Simulation summary

Calculations on LaY2ScO6 (space group R3) (-2% uniaxial strain along [11-20]) with DFT (PBE) yield a calculated smallest direct gap of 4.535 eV.